Relaxed structures from a DFT study of Si on C's site near the interface of nitrided SiO2 on the polar faces of 4H-SiC

They can include metastable forms and reference structures, such as a clean host or a free molecule. Learned potentials proposed many of the starting structures, and made any amorphous part.

A periodic cell (C82H3N13O62Si123), relaxed in r2SCAN:
283
Lattice="11.0972 0 0 -0.4268 11.089 0 -0.4669 -0.38 26.8402" pbc="T T T"
C 7.993 0.709 0.54
C 2.034 2.066 0.712
C 3.294 7.294 0.696
C 0.215 7.959 0.69
C 10.137 2.948 0.791
C 6.35 6.521 0.756
N 5.017 1.386 0.916
C 1.226 5.066 0.855
N 8.386 8.793 0.88
N 5.416 9.572 0.857
N 2.461 10.258 0.935
N 10.553 10.98 0.891
N 7.106 3.616 0.966
N 4.206 4.292 0.967
N 9.263 5.832 0.999
Si 7.114 10.014 1.245
Si 9.738 1.144 1.3
Si 6.691 1.911 1.346
Si 5.039 7.859 1.274
Si 2.005 8.559 1.327
Si 10.055 9.298 1.293
Si 1.587 0.332 1.355
Si 3.769 2.596 1.355
Si 0.773 3.34 1.417
Si 8.787 4.144 1.426
Si 5.854 4.783 1.436
Si 2.956 5.52 1.422
Si 8.061 7.083 1.397
Si 4.151 10.766 1.352
Si -0.146 6.257 1.462
C 1.591 0.387 3.241
C 9.696 1.145 3.203
C 6.724 1.866 3.236
C 5.011 7.778 3.189
C 2.008 8.504 3.22
C 10.138 9.248 3.203
C 7.142 10.036 3.172
C 4.158 10.742 3.238
C 3.728 2.598 3.251
C 0.759 3.342 3.283
C 8.845 4.097 3.292
C 5.872 4.833 3.3
C 2.898 5.567 3.288
C -0.104 6.293 3.31
C 7.995 7.062 3.271
Si 6.718 8.305 3.849
Si 3.73 9.013 3.847
Si 8.849 10.5 3.831
Si 6.294 0.15 3.866
Si 3.303 0.877 3.88
Si 0.312 1.614 3.874
Si 8.421 2.364 3.884
Si 5.44 3.096 3.897
Si 2.468 3.832 3.905
Si 10.561 4.566 3.914
Si 7.572 5.335 3.92
Si 4.6 6.067 3.899
Si 1.608 6.791 3.895
Si 9.705 7.545 3.895
Si 0.737 9.748 3.86
C 3.74 9.01 5.749
C 8.849 10.499 5.732
C 6.301 0.15 5.765
C 3.31 0.88 5.774
C 0.314 1.619 5.765
C 8.429 2.365 5.78
C 5.449 3.1 5.789
C 2.465 3.833 5.788
C 10.566 4.571 5.791
C 7.577 5.331 5.803
C 4.601 6.065 5.787
C 1.61 6.793 5.781
C 9.709 7.544 5.779
C 6.721 8.29 5.758
C 0.747 9.746 5.753
Si 1.597 0.385 6.376
Si 9.706 1.125 6.386
Si 6.728 1.87 6.413
Si 3.745 2.604 6.411
Si 0.753 3.342 6.405
Si 8.855 4.093 6.411
Si 5.873 4.827 6.425
Si 2.894 5.56 6.4
Si -0.106 6.303 6.389
Si 8.004 7.056 6.412
Si 5.023 7.789 6.396
Si 2.037 8.52 6.384
Si 10.127 9.278 6.372
Si 7.149 10.009 6.391
Si 4.171 10.738 6.383
C 10.121 9.292 8.246
C 1.6 0.388 8.252
C 9.709 1.125 8.271
C 6.733 1.876 8.309
C 3.754 2.604 8.297
C 0.757 3.348 8.29
C 8.857 4.102 8.291
C 5.875 4.822 8.32
C 2.9 5.55 8.277
C -0.104 6.309 8.259
C 8.012 7.051 8.311
C 5.03 7.777 8.284
C 2.042 8.521 8.272
C 7.148 10.003 8.288
C 4.179 10.737 8.271
Si 0.291 8.053 8.839
Si -0.099 -0.09 8.909
Si 8.008 0.636 8.929
Si 5.027 1.367 8.933
Si 2.048 2.096 8.899
Si 10.123 2.855 8.886
Si 1.189 5.099 8.895
Si 9.306 5.818 8.941
Si 6.305 6.548 8.945
Si 3.33 7.259 8.903
Si 8.434 8.784 8.925
Si 5.442 9.495 8.925
Si 2.466 10.269 8.874
Si 7.169 3.603 8.957
Si 4.169 4.327 8.958
C 10.121 2.852 10.745
C 0.265 8.086 10.677
C -0.094 -0.074 10.817
C 8.009 0.632 10.826
C 5.03 1.35 10.834
C 2.053 2.086 10.772
C 1.184 5.116 10.775
C 6.315 6.538 10.848
C 3.325 7.235 10.797
C 8.432 8.79 10.825
C 5.43 9.468 10.83
C 2.469 10.282 10.758
C 7.196 3.608 10.867
C 4.173 4.319 10.879
C 9.337 5.828 10.864
Si 0.744 3.356 11.245
Si 2.011 8.535 11.162
Si 9.722 1.155 11.438
Si -0.036 6.4 11.435
Si 8.034 7.054 11.446
Si 7.127 9.997 11.446
Si 1.612 0.379 11.472
Si 6.734 1.873 11.451
Si 3.738 2.574 11.461
Si 8.944 4.093 11.505
Si 5.898 4.815 11.501
Si 2.853 5.518 11.53
Si 5.009 7.732 11.484
Si 10.13 9.319 11.455
Si 4.16 10.7 11.451
C 0.76 3.262 12.984
C 9.714 1.174 13.334
C 6.712 1.856 13.322
C 0.216 6.91 13.262
C 8.075 7.05 13.315
Si 1.651 8.206 13.276
C 7.07 9.991 13.332
C 1.614 0.38 13.445
C 3.759 2.501 13.361
C 5.934 4.8 13.416
C 5.022 7.641 13.423
C 10.011 9.435 13.399
C 4.111 10.604 13.361
C 9.001 4.073 13.458
C 2.809 5.371 13.522
Si 6.231 0.123 13.949
Si 0.386 1.696 13.885
Si 2.29 3.528 13.936
Si 8.723 10.597 13.938
Si 3.344 0.798 14.002
Si 8.431 2.368 13.952
Si 5.458 3.087 14.003
Si 7.707 5.328 13.96
Si 9.73 7.71 13.956
Si 6.739 8.232 13.973
Si 3.741 8.833 14.005
Si 4.55 5.899 14.096
Si 0.568 9.869 14.182
Si -0.207 4.109 14.325
Si 1.208 5.923 14.441
C 0.839 2.808 15.326
H 6.741 8.25 15.454
O 3.619 0.906 15.632
O 8.373 2.187 15.592
O 7.889 5.465 15.584
O 3.488 8.806 15.63
O 8.509 10.739 15.583
N 6.273 0.387 15.693
O 4.571 5.668 15.742
N 9.537 7.739 15.686
N 5.355 3.073 15.767
N 0.705 9.4 15.919
N 1.519 6.634 16.014
Si 7.888 0.75 16.207
Si 5.024 1.431 16.301
Si 2.084 8.313 16.306
H 0.891 2.638 16.399
Si 8.927 6.328 16.471
Si 5.01 4.466 16.762
Si 10.443 8.742 16.779
O 10.232 5.394 16.872
Si 0.494 6.194 17.348
O 8.129 6.853 17.749
O 7.869 0.857 17.786
O 3.893 3.903 17.84
O 6.111 5.134 17.766
O -0.064 7.649 17.839
O 4.871 1.483 17.918
O 2.517 8.291 17.852
O 9.686 9.681 17.858
Si 6.82 6.359 18.548
O 1.091 5.598 18.739
O 5.857 7.651 18.722
O 0.205 0.655 18.846
Si 3.953 2.556 18.752
O 2.467 1.953 18.928
Si 9.945 10.468 19.243
Si 7.561 0.376 19.287
O 5.972 10.328 19.329
O 1.98 10.375 19.29
Si 2.402 8.815 19.36
Si 1.672 0.709 19.54
O 8.94 -0.243 19.816
Si 5.465 8.834 19.761
O 7.409 5.848 19.957
O 3.876 8.802 20.012
O 7.34 1.729 20.139
Si 0.636 6.366 20.126
O 4.556 2.767 20.226
O 10.098 6.234 20.193
O 1.39 7.822 20.165
O -0.431 9.803 20.575
O 8.87 3.884 20.85
Si 8.759 5.515 20.782
O 1.424 0.827 21.152
O 6.161 8.45 21.162
Si 7.857 2.707 21.335
O 1.16 5.617 21.459
Si 5.073 2.613 21.746
Si 0.181 10.669 21.83
O 6.489 3.394 21.891
O 5.402 1.079 22.176
O 7.573 10.408 22.164
O 8.54 6.089 22.265
O 8.588 1.833 22.492
Si 6.572 9.199 22.517
O 3.93 3.138 22.747
O 10.499 0.083 22.758
O 1.22 9.898 22.81
Si 8.937 0.331 22.992
Si 1.267 5.777 23.054
O 5.292 9.814 23.281
Si 7.699 6.598 23.52
O 2.34 6.914 23.457
O 7.308 8.149 23.453
Si 5.255 0.242 23.553
O 1.788 4.374 23.634
O 6.369 5.689 23.677
O -0.129 6.16 23.754
O 3.69 0.22 23.876
Si 3.161 3.659 24.06
Si 2.007 10.352 24.161
O 8.6 0.012 24.561
O 4.581 7.317 24.708
O 6.12 0.88 24.789
O 4.182 4.673 24.797
Si 5.276 5.854 24.842
O 8.603 6.543 24.841
Si 2.984 7.525 24.797
O 2.555 9.057 24.933
O 1.478 0.123 25.132
O 2.657 2.508 25.075
Si 10.097 6.063 25.113
O -0.052 2.169 25.202
O 8.268 2.37 25.342
Si 7.591 0.872 25.509
O 9.971 4.475 25.456
Si 1.417 1.648 25.682
Si 9.732 2.916 25.814
O 2.519 6.701 26.123
O -0.297 7.157 26.123
O 6.127 5.855 26.209
H 0.804 4.694 26.605

A periodic cell (C82H3N13O62Si123), relaxed in r2SCAN:
283
Lattice="11.0972 0 0 -0.4268 11.089 0 -0.4669 -0.38 26.8402" pbc="T T T"
C 7.983 0.704 0.54
C 2.024 2.06 0.713
C 3.284 7.29 0.696
C 0.206 7.953 0.69
C 10.127 2.941 0.792
C 6.34 6.517 0.756
N 5.005 1.379 0.918
C 1.214 5.06 0.858
N 8.375 8.788 0.882
N 5.405 9.567 0.86
N 2.449 10.252 0.938
N 10.542 10.973 0.893
N 7.094 3.61 0.966
N 4.193 4.286 0.968
N 9.251 5.827 1.002
Si 7.103 10.009 1.247
Si 9.727 1.137 1.302
Si 6.68 1.905 1.346
Si 5.027 7.855 1.277
Si 1.993 8.554 1.331
Si 10.045 9.292 1.294
Si 1.576 0.326 1.357
Si 3.757 2.59 1.356
Si 0.762 3.334 1.419
Si 8.776 4.138 1.425
Si 5.842 4.778 1.433
Si 2.944 5.516 1.422
Si 8.049 7.078 1.399
Si 4.139 10.76 1.355
Si -0.158 6.252 1.463
C 1.578 0.379 3.245
C 9.683 1.136 3.206
C 6.711 1.859 3.237
C 4.996 7.774 3.193
C 1.994 8.499 3.225
C 10.126 9.241 3.206
C 7.13 10.03 3.176
C 4.144 10.735 3.243
C 3.715 2.592 3.252
C 0.746 3.335 3.284
C 8.831 4.089 3.292
C 5.858 4.828 3.298
C 2.884 5.563 3.289
C -0.118 6.288 3.313
C 7.982 7.058 3.272
Si 8.837 10.49 3.837
Si 6.28 0.142 3.869
Si 3.289 0.871 3.883
Si 0.3 1.607 3.876
Si 8.408 2.355 3.883
Si 5.428 3.09 3.894
Si 2.455 3.827 3.904
Si 10.548 4.56 3.914
Si 7.559 5.33 3.916
Si 4.586 6.063 3.897
Si 1.593 6.787 3.9
Si 9.691 7.54 3.898
Si 6.703 8.3 3.851
Si 3.713 9.007 3.856
Si 0.723 9.74 3.866
C 8.837 10.484 5.743
C 6.283 0.14 5.77
C 3.294 0.874 5.778
C 0.301 1.609 5.767
C 8.415 2.353 5.777
C 5.435 3.094 5.784
C 2.451 3.83 5.786
C 10.551 4.566 5.791
C 7.562 5.326 5.798
C 4.585 6.064 5.784
C 1.592 6.79 5.788
C 9.692 7.538 5.784
C 6.703 8.285 5.759
C 3.717 9.004 5.763
C 0.73 9.738 5.764
Si 1.582 0.374 6.382
Si 9.693 1.112 6.386
Si 6.711 1.861 6.409
Si 3.731 2.599 6.405
Si 0.739 3.335 6.4
Si 8.837 4.085 6.4
Si 5.856 4.825 6.415
Si 2.88 5.558 6.398
Si -0.124 6.299 6.393
Si 7.985 7.052 6.412
Si 5.005 7.786 6.401
Si 2.013 8.513 6.407
Si 10.117 9.263 6.394
Si 7.133 10 6.398
Si 4.15 10.731 6.395
C 1.584 0.374 8.26
C 9.696 1.106 8.268
C 6.713 1.864 8.3
C 3.739 2.602 8.287
C 0.742 3.339 8.284
C 8.833 4.09 8.273
C 5.854 4.824 8.306
C 2.885 5.552 8.272
C -0.129 6.3 8.264
C 7.991 7.048 8.308
C 5.012 7.781 8.288
C 2.013 8.512 8.311
C 10.116 9.27 8.283
C 7.133 9.997 8.297
C 4.155 10.731 8.288
Si -0.11 -0.104 8.927
Si 7.993 0.632 8.93
Si 5.006 1.366 8.935
Si 2.039 2.082 8.885
Si 10.099 2.84 8.862
Si 7.137 3.595 8.93
Si 4.152 4.325 8.945
Si 1.172 5.099 8.881
Si 9.276 5.805 8.927
Si 6.284 6.549 8.943
Si 3.318 7.261 8.912
Si 0.271 8.017 8.905
Si 8.418 8.777 8.938
Si 5.426 9.497 8.939
Si 2.444 10.262 8.912
C 10.093 2.838 10.712
C 1.177 5.112 10.747
C -0.103 -0.095 10.843
C 7.995 0.638 10.829
C 5.004 1.364 10.835
C 2.049 2.071 10.751
C 7.145 3.602 10.824
C 9.285 5.8 10.833
C 6.292 6.55 10.845
C 3.326 7.242 10.803
C 0.247 8.011 10.793
C 8.424 8.786 10.839
C 5.421 9.487 10.847
C 2.442 10.27 10.809
C 4.155 4.325 10.859
Si 0.738 3.34 11.15
Si 2 8.495 11.219
Si 9.714 1.149 11.439
Si 6.71 1.88 11.441
Si 8.87 4.065 11.435
Si 8.011 7.05 11.445
Si 1.59 0.398 11.509
Si 3.715 2.594 11.464
Si 5.874 4.826 11.481
Si 2.854 5.537 11.498
Si -0.108 6.276 11.494
Si 5.004 7.758 11.506
Si 10.127 9.288 11.492
Si 7.126 10.006 11.458
Si 4.153 10.725 11.476
C 0.734 3.35 12.874
C 9.725 1.182 13.34
C 6.704 1.907 13.311
C 8.045 7.055 13.311
C 7.104 10.025 13.345
C 3.705 2.591 13.372
C 8.898 4.045 13.352
C 5.919 4.833 13.397
C 5.059 7.713 13.45
Si 1.955 8.474 13.373
C 10.068 9.337 13.428
C 4.187 10.757 13.383
C 1.571 0.493 13.537
C 2.858 5.44 13.457
C -0.146 6.213 13.474
Si 0.344 1.881 13.903
Si 8.411 2.37 13.932
Si 2.229 3.7 13.886
Si -0.394 4.377 13.896
Si 7.678 5.331 13.931
Si 6.284 0.204 13.951
Si 3.343 0.891 14.032
Si 5.432 3.133 13.995
Si 9.705 7.581 13.997
Si 6.769 8.26 13.982
Si 8.777 10.571 13.954
Si 4.579 5.961 14.076
Si 3.906 9.04 14.079
Si 0.583 9.917 14.239
Si 1.541 6.511 14.253
C 0.726 3.319 15.198
O 7.96 5.437 15.549
H 6.785 8.277 15.464
O 8.398 2.207 15.575
O 8.555 10.754 15.595
N 6.313 0.429 15.701
O 3.642 0.974 15.659
O 4.576 5.694 15.718
N 9.533 7.745 15.714
O 3.562 8.93 15.7
N 5.377 3.112 15.758
N 1.624 6.719 16
N 0.713 9.448 15.964
Si 7.931 0.774 16.213
Si 5.065 1.475 16.309
H 0.708 3.288 16.287
Si 2.141 8.408 16.339
Si 8.987 6.292 16.464
Si 5.011 4.497 16.748
O 10.338 5.405 16.785
Si 10.453 8.741 16.797
Si 0.581 6.216 17.296
O 6.117 5.155 17.748
O 7.918 0.882 17.792
O 3.898 3.928 17.829
O 8.206 6.762 17.769
O -0.016 7.644 17.827
O 4.921 1.53 17.927
O 2.546 8.371 17.887
O 9.671 9.641 17.895
Si 6.862 6.344 18.547
O 1.14 5.617 18.709
O 5.945 7.672 18.701
O 0.292 0.6 18.8
Si 3.984 2.59 18.758
O 2.51 1.964 18.952
Si 9.985 10.465 19.246
Si 7.611 0.406 19.298
O 6.041 10.336 19.341
Si 2.462 8.831 19.413
O 2.083 10.403 19.424
Si 1.718 0.719 19.567
O 9.009 -0.164 19.836
Si 5.537 8.833 19.758
O 7.421 5.821 19.964
O 3.951 8.768 20.028
O 7.362 1.756 20.149
Si 0.667 6.37 20.102
O 4.592 2.824 20.228
O 10.125 6.231 20.177
O 1.432 7.823 20.175
O -0.402 9.802 20.583
Si 8.784 5.527 20.786
O 8.902 3.898 20.889
O 1.385 0.873 21.161
O 6.237 8.436 21.154
Si 7.884 2.719 21.356
O 1.174 5.616 21.443
Si 5.095 2.633 21.749
Si 0.191 10.682 21.835
O 6.516 3.399 21.921
O 5.407 1.089 22.158
O 7.589 10.416 22.168
O 8.552 6.141 22.253
O 8.614 1.835 22.506
Si 6.593 9.203 22.515
O 10.514 0.063 22.784
O 3.946 3.141 22.753
O 1.251 9.916 22.797
Si 8.955 0.33 23.004
Si 1.274 5.777 23.039
O 5.289 9.817 23.24
Si 5.263 0.245 23.532
Si 7.706 6.615 23.519
O 2.337 6.919 23.454
O 7.308 8.168 23.485
O 1.799 4.376 23.623
O 6.377 5.703 23.673
O -0.123 6.148 23.748
O 3.704 0.23 23.877
Si 3.168 3.662 24.06
Si 2.022 10.36 24.158
O 8.611 0.008 24.572
O 4.58 7.32 24.706
O 6.13 0.87 24.773
O 4.189 4.677 24.798
Si 5.282 5.861 24.837
O 8.61 6.539 24.838
Si 2.982 7.528 24.795
O 2.561 9.062 24.93
O 1.488 0.126 25.128
O 2.654 2.516 25.079
Si 10.103 6.057 25.108
O -0.057 2.164 25.204
O 8.263 2.368 25.344
Si 7.591 0.867 25.509
O 9.97 4.47 25.458
Si 1.416 1.649 25.681
Si 9.728 2.912 25.815
O 2.515 6.705 26.122
O -0.296 7.15 26.123
O 6.127 5.862 26.208
H 0.792 4.688 26.607

A periodic cell (C82H3N13O62Si123, charge +1, net moment 1 μB), relaxed in r2SCAN:
283
Lattice="11.0972 0 0 -0.4268 11.089 0 -0.4669 -0.38 26.8402" pbc="T T T"
C 7.991 0.706 0.54
C 2.031 2.062 0.713
C 3.292 7.29 0.695
C 0.214 7.956 0.69
C 10.135 2.944 0.791
C 6.349 6.518 0.755
N 5.015 1.382 0.917
C 1.224 5.062 0.856
N 8.384 8.79 0.881
N 5.414 9.569 0.857
N 2.459 10.255 0.936
N 10.551 10.976 0.893
N 7.104 3.612 0.967
N 4.204 4.288 0.968
N 9.261 5.829 1.001
Si 7.112 10.011 1.241
Si 9.736 1.141 1.297
Si 6.69 1.907 1.343
Si 5.037 7.856 1.27
Si 2.003 8.556 1.325
Si 10.054 9.295 1.289
Si 4.149 10.763 1.349
Si 1.585 0.328 1.352
Si 3.767 2.592 1.351
Si 0.771 3.336 1.415
Si 8.785 4.14 1.422
Si 5.852 4.78 1.432
Si 2.954 5.516 1.419
Si 8.059 7.08 1.394
Si -0.147 6.254 1.46
C 1.589 0.383 3.243
C 9.694 1.141 3.204
C 6.722 1.863 3.237
C 5.008 7.775 3.189
C 2.006 8.501 3.221
C 10.136 9.245 3.204
C 7.14 10.033 3.173
C 4.156 10.738 3.239
C 3.726 2.595 3.251
C 0.757 3.338 3.283
C 8.843 4.093 3.292
C 5.869 4.829 3.3
C 2.896 5.564 3.288
C -0.107 6.289 3.311
C 7.993 7.06 3.271
Si 6.715 8.302 3.844
Si 3.727 9.009 3.844
Si 8.847 10.496 3.827
Si 6.291 0.146 3.862
Si 3.3 0.874 3.876
Si 0.31 1.61 3.87
Si 8.419 2.36 3.879
Si 5.438 3.092 3.892
Si 2.466 3.828 3.9
Si 10.559 4.562 3.91
Si 7.57 5.332 3.914
Si 4.598 6.064 3.893
Si 1.606 6.788 3.891
Si 9.703 7.542 3.89
Si 0.735 9.744 3.856
C 8.846 10.495 5.733
C 6.297 0.146 5.768
C 3.308 0.877 5.775
C 0.313 1.614 5.766
C 8.427 2.361 5.779
C 5.447 3.096 5.788
C 2.463 3.83 5.788
C 10.564 4.568 5.791
C 7.575 5.328 5.802
C 4.599 6.062 5.786
C 1.608 6.79 5.782
C 9.706 7.541 5.779
C 6.718 8.287 5.757
C 3.737 9.007 5.751
C 0.744 9.742 5.755
Si 1.595 0.38 6.371
Si 9.703 1.121 6.38
Si 6.725 1.867 6.407
Si 3.744 2.6 6.403
Si 0.751 3.338 6.397
Si 8.852 4.09 6.401
Si 5.871 4.825 6.415
Si 2.893 5.557 6.391
Si -0.109 6.301 6.381
Si 8 7.054 6.404
Si 5.021 7.786 6.389
Si 2.033 8.517 6.38
Si 10.125 9.274 6.367
Si 7.146 10.006 6.386
Si 4.166 10.734 6.38
C 10.118 9.289 8.25
C 1.598 0.382 8.256
C 9.707 1.121 8.271
C 6.73 1.872 8.309
C 3.753 2.6 8.296
C 0.756 3.343 8.29
C 8.854 4.098 8.287
C 5.873 4.82 8.318
C 2.899 5.546 8.274
C -0.108 6.306 8.259
C 8.008 7.049 8.309
C 5.028 7.776 8.284
C 2.038 8.516 8.28
C 7.145 10.002 8.29
C 4.173 10.733 8.278
Si 0.285 8.048 8.836
Si -0.102 -0.093 8.904
Si 8.006 0.634 8.924
Si 5.025 1.363 8.928
Si 2.049 2.089 8.889
Si 10.119 2.851 8.874
Si 7.164 3.599 8.946
Si 4.169 4.323 8.947
Si 1.187 5.096 8.88
Si 9.299 5.815 8.927
Si 6.302 6.546 8.937
Si 3.331 7.255 8.891
Si 8.43 8.782 8.919
Si 5.44 9.493 8.921
Si 2.461 10.262 8.878
C 10.118 2.851 10.739
C 0.259 8.079 10.688
C -0.097 -0.075 10.822
C 8.008 0.633 10.829
C 5.027 1.347 10.836
C 2.056 2.078 10.768
C 1.185 5.114 10.768
C 6.312 6.538 10.845
C 3.33 7.229 10.793
C 8.429 8.79 10.827
C 5.429 9.468 10.832
C 2.461 10.267 10.783
C 7.191 3.606 10.862
C 4.174 4.314 10.875
C 9.327 5.826 10.857
Si 0.747 3.349 11.208
Si 2.013 8.508 11.154
Si 9.72 1.156 11.433
Si 6.732 1.873 11.447
Si -0.049 6.385 11.41
Si 8.027 7.057 11.439
Si 7.125 10 11.444
Si 1.605 0.379 11.472
Si 3.739 2.571 11.454
Si 8.933 4.091 11.479
Si 5.898 4.815 11.492
Si 2.86 5.517 11.504
Si 5.012 7.734 11.476
Si 10.122 9.32 11.453
Si 4.16 10.7 11.451
C 0.77 3.283 12.952
C 9.718 1.188 13.34
C 6.712 1.865 13.321
C 0.176 6.876 13.275
C 8.062 7.056 13.313
Si 1.643 8.189 13.287
C 7.071 10 13.335
C 3.756 2.509 13.362
C 8.997 4.085 13.443
C 5.938 4.803 13.411
C 5.014 7.65 13.422
C 10.011 9.434 13.406
C 4.112 10.617 13.366
C 1.609 0.386 13.48
C 2.837 5.377 13.504
Si 0.377 1.731 13.892
Si 2.3 3.548 13.917
Si 8.723 10.605 13.946
Si 6.238 0.135 13.957
Si 3.349 0.809 14.018
Si 8.424 2.372 13.957
Si 5.459 3.094 14.008
Si 7.698 5.337 13.957
Si 9.698 7.718 13.974
Si 6.733 8.245 13.977
Si 3.76 8.863 14.009
Si 4.574 5.906 14.098
Si -0.252 4.137 14.209
Si 0.553 9.866 14.216
Si 1.317 5.995 14.437
C 0.859 2.938 15.306
H 6.731 8.254 15.457
O 3.623 0.917 15.643
O 8.378 2.195 15.594
O 7.891 5.458 15.578
O 3.461 8.815 15.617
O 8.516 10.75 15.588
N 6.278 0.397 15.697
O 4.571 5.671 15.737
N 9.52 7.739 15.695
N 5.358 3.081 15.767
N 0.694 9.389 15.935
N 1.547 6.626 16.034
Si 7.892 0.759 16.221
Si 5.032 1.442 16.314
Si 2.08 8.322 16.338
H 0.888 2.826 16.388
Si 8.93 6.313 16.472
Si 5.011 4.471 16.771
O 10.258 5.382 16.813
Si 10.425 8.733 16.799
Si 0.499 6.176 17.356
O 7.87 0.864 17.795
O 3.889 3.905 17.836
O 6.113 5.141 17.763
O 8.155 6.817 17.765
O -0.061 7.631 17.831
O 4.883 1.496 17.926
O 2.527 8.301 17.867
O 9.671 9.663 17.876
Si 6.83 6.353 18.564
O 1.086 5.582 18.743
O 5.884 7.659 18.716
O 0.232 0.629 18.823
Si 3.957 2.564 18.765
O 2.476 1.948 18.927
Si 7.567 0.386 19.305
O 5.987 10.328 19.337
O 2.009 10.373 19.32
Si 9.953 10.467 19.254
Si 2.418 8.811 19.388
Si 1.684 0.703 19.548
O 8.957 -0.215 19.824
Si 5.487 8.83 19.77
O 7.408 5.837 19.969
O 3.897 8.78 20.021
O 7.339 1.741 20.146
Si 0.637 6.354 20.14
O 4.561 2.786 20.232
O 10.099 6.228 20.192
O 1.395 7.808 20.163
O -0.423 9.799 20.578
Si 8.761 5.515 20.799
O 8.874 3.886 20.87
O 1.412 0.833 21.152
O 6.187 8.44 21.164
Si 7.858 2.71 21.352
O 1.162 5.605 21.466
Si 5.073 2.62 21.756
Si 0.183 10.669 21.838
O 6.489 3.398 21.905
O 5.398 1.083 22.172
O 7.575 10.408 22.164
O 8.544 6.111 22.27
O 8.589 1.83 22.501
Si 6.577 9.198 22.522
O 10.501 0.077 22.763
O 3.924 3.14 22.75
O 1.229 9.899 22.807
Si 8.939 0.327 22.999
Si 1.268 5.773 23.064
O 5.285 9.813 23.264
Si 5.253 0.241 23.549
Si 7.699 6.605 23.53
O 2.341 6.911 23.457
O 7.306 8.157 23.472
O 1.785 4.372 23.649
O 6.371 5.693 23.677
O -0.131 6.159 23.755
O 3.691 0.221 23.878
Si 3.161 3.658 24.068
Si 2.01 10.35 24.164
O 8.602 0.005 24.566
O 4.582 7.315 24.713
O 6.122 0.873 24.784
O 4.185 4.67 24.802
Si 5.278 5.853 24.843
O 8.602 6.542 24.85
Si 2.985 7.523 24.798
O 2.556 9.055 24.935
O 1.477 0.119 25.133
O 2.66 2.503 25.082
Si 10.097 6.06 25.116
O -0.053 2.165 25.202
O 8.266 2.366 25.343
Si 7.59 0.868 25.508
O 9.97 4.472 25.458
Si 1.416 1.644 25.681
Si 9.731 2.912 25.812
O 2.516 6.698 26.123
O -0.294 7.152 26.125
O 6.13 5.852 26.209
H 0.801 4.69 26.605
